Computed values

crystal  symmetry  theory  theoretical band gap [eV]
Ru2InGa4Al  Pnnm  HSE  0.35